vdW-DF3-opt2 gives NbVN (P4/nmm) a mean density of states in a window of roughly ±0.2 eV centred on E$_{F}$ of 0.489 states/eV per atom.
hybrid DFT (HSE06) predicts that HfCuGeSi (P4/nmm) has a mean density of states in a window of roughly ±0.2 eV centred on E$_{F}$ of 0.309 states/eV per atom, a G$_{VRH}$ of 86.45 GPa, an isotropic Young's modulus in the Voigt–Reuss–Hill (VRH) scheme of 213.3 GPa, an elastic stiffness coefficient c$_{11}$ of 228.0 GPa, an elastic stiffness coefficient c$_{12}$ of 92.19 GPa and an elastic stiffness coefficient c$_{13}$ of 91.97 GPa.
AM05 gives TiCo2Ni (P4/mmm) a mean density of states in a window of roughly ±0.2 eV centred on E$_{F}$ of 1.012 states/eV per atom, a Fermi-surface average of v$_{F}$ of 2.284 10⁵ m/s, a degree of spin polarisation around E$_{F}$ of -42.89 % and a maximum spin magnetic moment on a single atom of 0.820 μB.
MS2 gives Ag$_{6}$InSn (Fm$\bar{3}$m) a mean density of states in a window of roughly ±0.2 eV centred on E$_{F}$ of 0.290 states/eV per atom.